Formula  Space group  Case  Method  Minimum optical phonon frequency ω_min at the Γ point (imaginary modes negative) [cm^-1]
ZnCuAuTi  F4̄3m, cubic  -  HSEsol  112.7
Cu₂PdFe  P4mm, tetragonal  under uniaxial strain of +2% in the [100] direction, other dimensions fixed  DFT-PBEsol  119.0